surface reaction CH2CHCH2* + O* ⟶ CH2CHCH* + OH* on the Rh(211) slab by r2SCAN+rVV10//rev-vdW-DF2 (remark: the same calculation in rev-vdW-DF2 missed its lab check; the slab's lower magnetic state isn't used) -> activation barrier with respect to the separately adsorbed reactants 1.59 eV